DFT results

low-density amorphous structure of InGaZnO4 at 5.53 grams per cubic centimetre, O atom (neighbours Ga at 1.81 Å (which has 4 O), Zn at 1.99 Å (4 O), In at 2.06 Å (4 O); 1.8 Å from the defect) at an O vacancy (charge +2; the missing O was bonded to 3 In and 1 Ga; nearest metals Ga at 2.1 Å, In at 2.4 Å, In at 2.4 Å, In at 2.6 Å and In at 3.1 Å), 1 eV broadening, energies calibrated against the measured ZnO peak / LAK with a full core hole on r2SCAN geometries (remark: not checked against measurements; a learned potential made the glass) / O K-edge XANES peak height (absolute cross section, peak 1 of 2) 1.08 Mb / O K-edge XAS peak cross-section (peak 2 of 2) 0.44 Mb